Task: estimate the r²SCAN ΔSCF on r²SCAN+rVV10 geometries result for a surface Al atom (bonded to 5 O; 1.5 Å below the adsorbate-free surface's top heavy atom) beside reacted SiMe3(OMe) (split into C3H9OSi (on Al and O) and CH3 (on Al)) on bare α-Al2O3(0001) (coverage 0.73 per nm²) (remark: its lab check passed, but had no case like this; its calibration, in a metal, may not carry over; other products may be lower).
Answer: Al 2p3/2 XPS peak position on a binding-energy scale zeroed at the adsorbate-free surface's vacuum level and calibrated with one measured line 78.91 eV

Task: estimate the r²SCAN ΔSCF on r²SCAN+rVV10 geometries result for a surface Al atom (bonded to 6 Ru and 3 Al, and to Cl of the adsorbate; level with the adsorbate-free surface's top heavy atom) beside reacted SiCl4 (split into Cl2Si (on Ru) and 2 × Cl (on Al and Ru)) on pristine RuAl(110) (adsorbed at an areal density of 1.00/nm²) (remark: its lab check passed, but had no case like this; its calibration, in a metal, may not carry over; other products may be lower).
Answer: binding energy of the Al 2p3/2 photoemission line (zero at the Fermi level, calibrated using one measured line) 72.37 eV

Q: What does r²SCAN ΔSCF on r²SCAN+rVV10 geometries give for a surface Al atom (bonded to 6 Ni and 3 Al, and to N of the adsorbate; 0.2 Å above the adsorbate-free surface's top heavy atom) beside intact adsorbed SiH3(NMe2) on pristine NiAl(110) (adsorbed at an areal density of 1.08/nm²) (remark: its lab check passed, but had no case like this; its calibration, in a metal, may not carry over)?
A: The binding energy of the Al 2p3/2 photoemission line (zero at the Fermi level, calibrated using one measured line) is 72.84 eV.